First-principles data

* TaNb4CN4 in I4mm: r²SCAN heat of formation -1.04 eV per atom
* ScZr2Zn3 in P4/mmm: vdW-DF (remark: doubtful: it includes the strain energy of another functional's geometry) heat of formation -0.29 eV per atom
* Ag2Au6Sn in Imm2: HSE heat of formation -0.04 eV per atom
* K2SnI6 in P2_1/c: GGA-PBEsol heat of formation -1.05 eV per atom